{"formula": "CoCsO2", "sg": "Pnma", "xc": "r2SCAN+U", "net magnetic moment [μB/atom]": 0.00}
{"formula": "B33 HfNi", "xc": "r2SCAN", "density [g/cm³]": 12.32, "cohesive energy [eV/atom]": 6.01, "states at Fermi level [per eV per atom]": 0.561}